Calculated properties

When vacancy-compensated Pr-doped Pca2₁ HfO2, Pr on 6.25% of cation sites and vacancies on 1.56% of O sites (stress-free, one quasi-random Hf30Pr2O63 cell, single domain, axis 1 the long one and 3 along the polarization as counted from fluorite) is calculated with DFT (r2SCAN) (remark: not checked against measurements), the piezoelectric stress coefficient e33 is -1.38 C m⁻², the piezoelectric stress coefficient e31 is -1.85 C m⁻², the piezoelectric stress coefficient e32 is -1.54 C m⁻², the piezoelectric stress coefficient e15 is -0.35 C m⁻² and the piezoelectric stress coefficient e24 is 0.57 C m⁻². We ran DD-r2SCAN on Ag on Ga's site in β-Ga2O3 (C2/m) (on the Ga site with 6 O neighbours at a mean 2.00 Å, net spin 2 μB at charge 0 and 1 μB at charge -1) and found that its charge-state transition level (1−/0) referenced to the VBM is 2.89 eV and its charge-state transition level (1−/0) under the CBM is 2.65 eV. We ran DFT (r2SCAN) on an In atom (with a share of the trapped electrons; neighbours O at 2.16, 2.17, 2.23 and 2.27 Å; nearest metal Ga at 2.75 Å; 1.75 Å from the defect) at an O vacancy (charge 0; the missing O was bonded to 2 In, 1 Ga and 1 Zn; nearest metals Ga at 1.6 Å, In at 1.7 Å, Zn at 2.1 Å, In at 2.5 Å and In at 3.5 Å) in a-In–Ga–Zn–O with cation ratio In:Ga:Zn = 2:3:1 (remark: such values missed their lab check, which had only other elements; a learned potential made the glass) and found that its nuclear quadrupole interaction constant C_Q(¹¹⁵In) is 255 MHz and its EFG tensor asymmetry is 0.31. We ran ωB97M-V/SMD//B3LYP-D4 with no outer waters on [TaBr(OH)4(H2O)] in aqueous solution (distorted octahedral, singlet) and found that its Ta IAO atomic charge is 1.89 e, its net charge on the Br ligand from IAO population analysis is -0.62 e, its IAO charge per coordinated OH group (avg.) is -0.36 e, its total IAO partial charge of the H₂O ligand is 0.17 e and its most positive H atomic charge (IAO) is 0.441 e.